RPBE//rev-vdW-DF2 gives CH3CH2CH2CH* → CH3CH2CH2C* + H* on Ru(10-15) (remark: not checked against measurements) a reaction energy at infinite separation of the adsorbed species of -0.45 eV.

RPBE//rev-vdW-DF2 predicts that SiH3SiH2* → SiH3* + SiH2* on Mo(111) (remark: not checked against measurements) has a reaction energy at infinite separation of the adsorbed species of -1.79 eV.